crystal; case; method; theoretical band gap [eV]
GaIn2Sr4; slab model of the (10-11) surface, thickness: approx. 14 Å, indexing: ordered cell, substitution: La for outermost Sr; BEEF-vdW; 0.00